{"formula": "amorphous-phase InGaZnO4", "case": "In atom (bonded to 4 O; to 5 O without the defect; 2.59 Å from the defect) at an O vacancy (charge 0; the missing O was bonded to 2 In and 2 Ga; nearest metals In at 1.6 Å, Ga at 2.0 Å, Ga at 2.4 Å, In at 2.6 Å and Zn at 2.9 Å)", "xc": "LAK on r²SCAN geometries", "remark": "such values missed their lab check, which had only other elements; a learned potential made the glass", "¹¹⁵In quadrupolar coupling constant C_Q [MHz]": 132}